At the r2SCAN+rVV10 level, eriochalcite (H4CuO2Cl2) (under 2.5 GPa) shows a theoretical band gap of 1.1 eV.
According to GW (G0W0 from PBE), SrCa2Tl4O9 (space group R32) has a theoretical band gap of 0.9 eV.
According to HSE06, GeSi5N8 (space group I-4) has a theoretical smallest direct gap of 5.410 eV.
According to PBEsol, ZnLuAlSe4 (space group I-4) (at 1 GPa) has a volume of 23 Å³/atom.
At the r2SCAN+rVV10 level, Ge3Pb2C3 (space group P-6m2) shows a density of 6.139 g/cm³, a mean distance to the nearest neighbour of 2.226 Å, a lattice constant a of 3.851 Å and a mean distance from the Pb site to its 3 nearest neighbours of 2.223 Å.
At the mBEEF level, Co5B2 (space group Cmmm) shows a net magnetic moment of 1.0 μB/atom.
According to LDA, Hf2WS2Se4 (space group Cm) (remark: doubtful: it includes the strain energy of another functional's geometry) has a formation energy of -1.1 eV/atom.
At the r2SCAN level, MoPt5 (space group P-62m) shows a density of states within about 0.2 eV of the Fermi level of 1.143 states/eV per atom.